Calculated properties

Compound; Method; Shortest Ge–Ge interatomic distance [angstrom]
the Σ21 (111) twist grain boundary in diamond-cubic Ge; r2SCAN; 2.38